Calculated properties

cubic diamond (C), Cr substitutional, charge 0, spin 1, about Td symmetry, nucleus: Cr with 12 C at 1.78 to 2.57 Å, part of the defect and with the most spin | HSE06 (remark: not checked against measurements) | ⁵³Cr quadrupole coupling constant 0.00 MHz
aqueous-phase hydrolysis of the Si-N linkage by water in the SiF3-N(CH3)SiH3 cluster representing SiCN, microsolvated by 3 additional waters, in pure water, associative channel | PBE0-D3(BJ)/SMD//B3LYP-D4 (remark: this method missed its lab check; the change with temperature is unreliable; ωB97M-V's Si-N barriers are far below those from measured etch rates) | log10 of the Eyring rate constant per bond (s⁻¹) in pure water at 80 °C 4.8 | log10 of the Eyring rate constant per bond (s⁻¹) in pure water at 160 °C 4.8
interstitial F near the interface of HfO2/SiO2 on Si(001) (model 2), 0.2 Å into the amorphous SiO2 from interface 3, the second interface of SiO2 with HfO2, bonded to 1 Hf at charge -1 | HSE06 (remark: one site in one model) | net spin magnetic moment in charge state -1 0.00 μB | shortest interatomic distance from the F atom to a bonded neighbour, Hf, charge state -1 1.951 Å | intrinsic atomic orbital (IAO) partial charge of F in charge state -1 -0.51 e
cubic W [Im-3m], atomic C_ads on the (110) face, (5 4 -1) vicinal slab, no reconstruction, steps ∥ [1-11], terraces 11.6 Å across, 1 C/8.2 Å of step, step adsorption with W coordination of 1 (step edge), 1 (terrace) and 2 (step foot) | r2SCAN+rVV10 on rescaled PBEsol geometries (remark: not checked against measurements) | relative energy ΔE with respect to the most favorable terrace site 0.23 eV